| Formula | Space group | Case | Theory | Remark | Result |
|---|---|---|---|---|---|
| In1 La1 Sr1 Zn1 | F-43m, #216 | - | MS-PBEl | - | formation energy -0.4 eV per atom |
| Ag1 Ga1 Mg2 S4 | I-42m, #121 | - | DD-r²SCANH | - | calculated smallest direct gap 4.086 eV |
| Al1 As2 Ga1 | P2_1/m, #11 | - | PBEsol | without LO-TO splitting | highest zone-center phonon frequency 355 cm⁻¹ |
| GaAlN2 | P4/mmm | +3% uniaxial strain along [100] | PBEsol | - | volume 9 Å³ per atom |
| VMo5Ge2 | P-4m2 | - | MACE-MPA-0 (machine-learned potential) | - | volume 15 Å³ per atom |
| Ag2 Nb1 Ta3 W2 | Pmm2, #25 | - | HSE06 | doubtful: it includes the strain energy of another functional's geometry | formation energy 0.2 eV per atom |
| hexagonal delafossite YCuO2 | - | - | PBEsol | without LO-TO splitting | highest zone-center phonon frequency 730 cm⁻¹ |
| C1 N1 Nb1 Ta1 | R3m, #160 | - | PBEsol | - | formation energy -0.9 eV per atom |
| O2 Rb2 Zn1 | Ibam, #72 | - | PBEsol | - | bulk modulus 41 GPa |
| Na1 Rb1 Se1 | P4/nmm, #129 | - | PET-OMat-S (machine-learned potential) | - | lowest optical phonon at the zone centre (negative if imaginary) -81.75 cm⁻¹ |
| Ca2 In1 N1 Pt1 | P4/mmm, #123 | - | HSE06 | - | lowest optical phonon at the zone centre (negative if imaginary) -70.55 cm⁻¹ |
| MgGeO3 | P21/m | - | r²SCAN+D3(BJ) | - | lowest optical phonon at the zone centre (negative if imaginary) 96.90 cm⁻¹ |
| Al1 As4 Ga2 In1 | P-42m, #111 | - | r2SCAN | doubtful | static dielectric constant 13 |
| gallium(III) telluride | P2_1/m, #11 | - | r2SCAN | - | mean distance from the Ga site to its 6 nearest neighbours 2.910 Å |
| Al2 Hf6 Pt1 | P-62m, #189 | under biaxial strain of -1% in the (11-20) plane | HISS | - | density of states within about 0.2 eV of the Fermi level 0.512 states/eV per atom; energy relative to the unstrained cell 2.943 meV/atom; mean in-plane stress, positive in tension -2.458 GPa |
| GaAlPSb | Pmm2 | +2% biaxial strain in the (010) plane | PBEsol | - | volume 25 Å³ per atom |
| Al1 Ga1 O2 | R-3m, #166 | +1.2% [1-100] uniaxial strain | PBEsol | without LO-TO splitting | highest zone-center phonon frequency 693 cm⁻¹ |
| YHfN | P-6m2 | - | HSE06 | without LO-TO splitting | highest zone-center phonon frequency 558 cm⁻¹ |
| In1 Sb1 Ti1 | P4/nmm, #129 | - | PBEsol | - | bulk modulus 89 GPa |
| Ga1 In3 S1 Se2 Te1 | Cm, #8 | - | HSE06+D3(BJ) | - | formation energy -0.5 eV per atom |
| Bi1 Li1 O6 Ti2 | P4mm, #99 | - | r2SCAN | - | lowest optical phonon at the zone centre (negative if imaginary) 64.76 cm⁻¹; mean electronic relative permittivity 4.773; long-wavelength refractive index (mean over directions) 2.185; birefringence (extraordinary less ordinary index) -0.033 |
| Bi1 Sc4 Te4 | C2/m, #12 | - | vdW-DF-cx | - | calculated band gap 0.0 eV |
| Mg1 Ru1 Sn1 | Pmmm, #47 | - | PBEsol | - | transverse speed of sound in a polycrystal 2.858 km/s; elastic Debye temperature 347.9 K |
| H2 Rb2 Te1 | C2/c, #15 | - | PBEsol | - | volume 30 Å³ per atom |